Calculated properties

gas-phase reaction Mg(acac)2 → Mg(acac) + acac, acac: acetylacetonato by PBE0-D3(BJ) → Mg-O bond length to the leaving ligand in the reactant 1.942 Å, total WMBO to the leaving ligand 0.32, Bader charge of the leaving ligand in the reactant -0.88 e, ΔE_elec for dissociation into unrelaxed fragments 575 kJ/mol
gas-phase reaction Mg(OtBu)2 → Mg(OtBu) + OtBu by PBE0-D3(BJ) → Mg-O bond length to the leaving ligand in the reactant 1.758 Å, total WMBO to the leaving ligand 0.31, relaxed bond force constant k_relaxed for the bond that dissociates 364 N/m, Bader charge of the leaving ligand in the reactant -0.88 e, ΔE_elec for dissociation into unrelaxed fragments 386 kJ/mol